First-principles data

At the r²SCAN level, Ti2NbB6 [R-3m] shows a heat of formation of -1.0 eV atom⁻¹. According to r²SCAN, Li3Pt4Ge [Cmmm] has a net spin moment of 0.0 Bohr magnetons per atom. At the HSE level, ZnBeS2 [Pmm2] shows a computed direct band gap of 3.92 eV, a ρ of 3.39 g/cc and an E_hull (compound itself excluded from the hull) of 37 meV/atom. At the GGA-PBEsol level, tetragonal SnP shows a heat of formation of -0.1 eV atom⁻¹. According to r²SCAN, W5B4C [P-4m2] has a net spin moment of 0.0 Bohr magnetons per atom. At the r²SCAN level, Dy2Au2In [P4/mbm] shows a bulk modulus K of 92 GPa. At the r2SCAN+rVV10 level, RaHfSe3 [P63/mmc] shows a ρ of 7.39 g/cc, an E_hull (compound itself excluded from the hull) of -13 meV/atom, a cohesion energy of 5.18 eV atom⁻¹ and a DOS at the Fermi level of 0.01 per eV per atom. According to strained cells' levels (r2SCAN, without spin-orbit coupling), BiGeTe3 [R-3] (temperature: 900, bands: hse06, carriers: holes, doping: 19) has a deformation potential constant for holes of 3.0 eV. According to r²SCAN, the Nb5ReNi2B6 (100) surface [Amm2] (without spin polarization) has an E_surf of 3.1 J/m^2. At the HSE level, CeV4O12 [P4/nbm] shows a computed band gap of 3.0 eV. According to r²SCAN, Ti5SiSb2 [I4/mcm] has a computed band gap of 0.0 eV. According to r2SCAN+rVV10, KNaAl2Te4 [P4/mcc] has a ρ of 4.32 g/cc, an E_hull (compound itself excluded from the hull) of 1 meV/atom and a cohesion energy of 3.33 eV atom⁻¹. At the r²SCAN level, ScSbO4 [P21212] shows a rigidity modulus of 84 GPa and an elastic modulus of 220 GPa. Experiment gives LiAlO2 (Pna21) a density of 2.685 g/cm³ (β, orthorhombic). At the r²SCAN level, β-LiAlO2 shows a ρ of 2.72 g/cc, an E_hull (compound itself excluded from the hull) of 6 meV/atom and a cohesion energy of 5.67 eV atom⁻¹. At the Boltzmann equation in r2SCAN level, Si13As9 [P2/m] (temperature: 300) shows a direction-averaged lattice contribution to the thermal conductivity at 300 K from Boltzmann transport theory at the r2SCAN level of 23.24 W/mK, a minimum over directions of the r2SCAN lattice thermal conductivity (LTC) at 300 K of 1.87 W/mK, a ratio of the largest to the smallest principal lattice thermal conductivity at 300 K calculated with r2SCAN of 25.5, a mode-averaged phonon linewidth normalized by frequency at 300 K with the r2SCAN meta-GGA of 0.3 % and a wave-like tunneling fraction of the lattice thermal conductivity at 300 K from the Boltzmann transport equation with r2SCAN of 1.00 %. According to r²SCAN, ScBeB4 [Cmmm] has a bulk resistivity at room temperature of 9 μΩ cm. At the r2SCAN+rVV10 level, AlGeSi2Te [R-3m] shows an average volume per atom of 25 Å³/atom. According to GGA-PBEsol, Sc2Mg14N3 [P-3m1] has a heat of formation of -0.5 eV atom⁻¹. According to r²SCAN, Cs8ZnIn10 [P4/nnc] has a rigidity modulus of 7 GPa and an elastic modulus of 17 GPa. According to r2SCAN+U, NaPb2Mn2V3O12 [I-42d] has a bulk modulus K of 94 GPa. According to r2SCAN+U, CuMg9O10 [C2/m] has a ρ of 3.94 g/cc and an E_hull (compound itself excluded from the hull) of 21 meV/atom. At the r2SCANh level, ScGa7N8 [Cm] shows an electronic contribution to the dielectric constant of 5.33, a minimum optical phonon frequency at q = 0 of 138 1/cm and a wavenumber of the highest vibrational mode at the Brillouin zone center with TO–LO splitting of 756 1/cm. According to r²SCAN, SrZn4Ge [P-6m2] has a bulk modulus K of 60 GPa. According to Boltzmann equation in r2SCAN, with Mo's mass set to 69.7, MoBO3 [R-3c] (temperature: 300, mass of: Mo, mass: 69.7) (remark: without scattering by spins) has an orientation-averaged phonon thermal conductivity at 300 K from the Boltzmann transport equation using r²SCAN and a modified mass for one element of 35.43 W/mK, a largest principal value of the r2SCAN BTE lattice thermal conductivity tensor at 300 K with the mass of one element artificially altered of 36.65 W/mK, a lowest directional κL at 300 K (r2SCAN, phonon BTE, mass of one element altered) of 32.99 W/mK, a ratio of maximum to minimum directional lattice thermal conductivity at 300 K from the Boltzmann transport equation with r2SCAN and an altered atomic mass for one element of 1.11, a direction-averaged κL at 300 K without isotope scattering (r2SCAN phonon BTE, modified atomic mass for one element) of 37.15 W/mK and an a-axis lattice thermal conductivity κ_lat at 300 K with mass substitution on one element (r2SCAN, phonon BTE) of 36.65 W/mK.